Computed values

gallium aluminum phosphide (GaAl$_3$P$_4$) (P-43m), H on the P site, ordered alloy by HSE06 -> distance from the H atom to its nearest neighbour, Al (charge +2) 1.90 Å, displacement of the H atom from the lattice site (charge +2) 0.85 Å, distance from the H atom to its nearest neighbour, Al (charge 0) 1.80 Å, displacement of the H atom from the lattice site (charge 0) 1.28 Å, distance from the H atom to its nearest neighbour, Al (charge -1) 1.70 Å, displacement of the H atom from the lattice site (charge -1) 1.27 Å
product complex of the gas-phase ligand exchange SiH2I2 + Al(N(CH3)2)3 → SiH2IN(CH3)2 + Al(N(CH3)2)2I, in the singlet electronic state by PBE0-D3(BJ)//ωB97X-D3(BJ) (remark: not checked against measurements) -> enthalpy at 298 K relative to the separated reactants -183.1 kJ/mol
amorphous Ga$_2$O$_3$ (a-Ga$_2$O$_3$), Ga atom (bonded to 4 O; 3.93 Å from the defect) at an O vacancy holding one H (charge +1; as H on metal; the missing O was bonded to 3 Ga; nearest metals Ga at 1.6 Å, Ga at 2.8 Å, Ga at 3.0 Å, Ga at 3.1 Å and Ga at 3.3 Å) by r2SCAN (remark: not checked against measurements; a learned potential made the glass; without the cell's charged background, about 0.2 eV higher per unit of positive charge; with the core hole its sign may differ) -> initial-state Ga 1s binding-energy shift (relative to its element's mean in the defect-free film) 0.15 eV, initial-state Ga 1s binding-energy shift (relative to the same atom without the defect) 0.08 eV
tantalum disilicide (P6$_2$22), freestanding 0.78 nm (10-11) film, 20-atomic-layer slab with two Si-terminated surfaces, each cleaved 0.67 Å above the underlying Si layer by PBEsol + non-self-consistent spin-orbit coupling on rescaled r²SCAN geometries -> density of states at the Fermi level 0.461 states/(eV atom)
wurtzite aluminum nitride, Co on the Al site, charge +1, spin 5/2, about C3v symmetry, nucleus: N with 4 Al at 1.89 Å, 4.74 Å from the atom with the most spin, mean of 9 alike by HSE06 -> isotropic ¹⁴N hyperfine coupling a 0.28 MHz, axial ¹⁴N hyperfine coupling b (A∥ = a + 2b) 0.20 MHz, quadrupole coupling eQVzz/h of ¹⁴N 0.13 MHz, field-gradient asymmetry η 0.24, net spin on the atom (in its Voronoi cell) 0.013 electrons, net s spin on the atom (in its PAW sphere) 0.001 electrons
wet-etch step in which aqueous OH⁻ breaks the Si-Ge bond of the SiGe cluster model Si(SiH$_3$)$_2$(OH)-GeH$_3$, 3 additional explicit H₂O, etchant at 1 mol L⁻¹, associative reaction path by r²SCAN-D4/SMD//B3LYP-D4 (remark: this method missed its lab check; the change with temperature is unreliable; ωB97M-V's barriers for Ge and SiGe are far above those from measured etch rates) -> log10 of the Eyring rate per bond in s⁻¹ (80 °C, 1 mol/L of etchant) 4.9
antimony telluride, Sb primary knock-on atom (PKA), tetradymite structure, recoiling atom with 6 Te bonds, 140-atom supercell, 0 K, at the r2SCAN+rVV10 lattice, about 3° off the reversed bond vector of one neighbour, 3° from the nearest bond, 127° from the c axis, trajectory line 0.2 Å from the Te atom 3.2 Å ahead, single trajectory, PKA energy 22.6 eV by r²SCAN molecular dynamics -> kinetic energy of the struck atom (at 77.58 fs) 0.45 eV, kinetic energy of the struck atom (at 113.13 fs) 0.45 eV, kinetic energy of the struck atom (at 173.32 fs) 0.46 eV, kinetic energy of the struck atom (at 257.43 fs) 0.17 eV, kinetic energy of the struck atom (at 384.93 fs) 0.13 eV, kinetic energy of the struck atom (at 579.93 fs) 0.09 eV
zircon-type ZrSiO$_4$, complex formed by P on the Si site and a Si vacancy, charge 0, Cs symmetry, local vibrational mode: the highest of 2, mainly a stretch of O-O by r2SCAN (remark: its lab check passed, but had no case like this) -> harmonic wavenumber 1229 cm-1, harmonic wavenumber (¹⁸O in place of ¹⁶O at the defect's O) 1194 cm-1, harmonic wavenumber (¹⁸O in place of ¹⁶O at an O 1.31 Å from the defect's O) 1194 cm-1
Mo/o-Hf$_{0.5}$Zr$_{0.5}$O$_2$/Mo stack in short circuit ((001)-oriented Pca2_1 film, (110)-oriented metal), 8 cation planes thick, ordered alloy, bcc Mo strained to fit the film, abrupt single-domain model, polarization counted from cubic fluorite, with Ta in place of all the outermost cations and 1/2 O added for each outermost cation at its top interface, polarized toward the top interface by PBEsol on r²SCAN+rVV10 geometries (remark: not checked against measurements) -> shift of the top interface's electron barrier from the stoichiometric interface's -0.12 eV
monoclinic zirconia (P2$_1$/c), Co on the Zr site, charge -2, spin 3/2, about C1 symmetry, nucleus: O with 3 Zr at 2.11 to 2.21 Å and 1 Co at 2.23 Å, 2.23 Å from the atom with the most spin by r²SCAN on HSE06 geometries (remark: in a test radical the isotropic part was over 25% off the all-electron value) -> isotropic ¹⁷O hyperfine coupling a -10.6 MHz, axial ¹⁷O hyperfine coupling b (A∥ = a + 2b) -2.24 MHz
amorphous indium zinc oxide with an atomic In:Zn ratio of 1:3, In atom (bonded to 6 O at 2.11 to 2.55 Å), undefected host, quenched structure no. 7 by r2SCAN (remark: such values missed their lab check, which had only other elements; a learned potential made the glass) -> quadrupole coupling C_Q of ¹¹⁵In 307 MHz, field-gradient asymmetry η 0.65
HZO (Pc), complex formed by F on the O site and Y on the Hf site, polar orthorhombic phase, Hf and Zr in alternate (001) planes, charge -1, spin 1/2, on the O site with 1 Hf and 2 Zr at a mean 2.11 Å, about C1 symmetry, nucleus: Hf with 7 O at 2.05 to 2.25 Å, 3.23 Å from the atom with the most spin by PBEsol on HSE06 geometries (remark: this charge is never the stable one) -> net spin on the atom (in its Voronoi cell) 0.094 electrons
LiF(100) facet, ligand transfer F* + BF2Cl → Cl* + BF3, which hands Cl to a top Li atom (originally bonded to 5 F), simulation cell with a 1.18 nm² cross-section parallel to the surface by ωB97M-V//r²SCAN+rVV10 (remark: not checked against measurements; the product has a lower form) -> reaction energy (from the separated reactants to the separated products) 1.28 eV, desorption energy of the gaseous product 0.93 eV
non-crystalline GeSe$_2$, one NH3 molecule, at one supercell's bottleneck, with a closest H–Se contact of 2.45 Å and its centre 2.56 Å from the nearest atom of the empty host by transition-state theory on r²SCAN+rVV10 (remark: not checked against measurements; a learned potential made the glass; may hold only below about 10^2 Pa; a lower path may be missing; uncertain by an order of magnitude or more; a real film may be far more permeable) -> log10 of the permeability in mol/(m s Pa) (that cell's, dilute gas, 25 °C) -19.4
CH$_2$OH on the dmpd-covered Ru(10-15) surface (1.2 dmpd nm⁻²), 1.69 nm² cell, dmpd: 2,4-dimethylpentadienyl by rev-vdW-DF2 (remark: this method missed its lab check on clean surfaces) -> formation energy (against CH4(g), H2O(g) and H2(g)) 0.52 eV
hydroxylated m-HfO$_2$(-111) (2.3 terminal OH and 2.3 μ-OH per nm²), band of the antisymmetric Si-Cl stretch of Cl bonded to Hf and Si (one mode per cell) at the reacting site after the step O-H* + Si(nPr)Cl3 → O-Si(nPr)Cl2* + HCl, cell covering 1.3 square nanometres by r²SCAN+rVV10 (remark: not checked against measurements; the product may have lower forms) -> infrared intensity (per cell, field normal to the surface) 3.6 km/mol